Simulation summary

When CsRbHCl in R3m (-0.8% (0001) biaxial strain) is calculated with HSE06 hybrid DFT, the calculated band-gap energy is 4.21 eV.